First-principles data

Within HSE06, a vacancy of Mo in free-standing monolayer MoS2 (2H) under 2% biaxial compression (remark: not checked against measurements) is found to have a formation energy when neutral (from bcc Mo) of 8.22 eV, a formation energy when neutral (Mo-rich) of 8.22 eV and a formation energy when neutral (S-rich) of 5.34 eV.
Within HSE06, Cd_W in free-standing monolayer 2H-WSe2 (remark: a lower bound, as the guest's own compounds aren't counted; not checked against measurements) is found to have a formation energy when neutral (W-rich, with Cd from hcp Cd) of 4.99 eV and a formation energy when neutral (Se-rich, with Cd from hcp Cd) of 3.05 eV.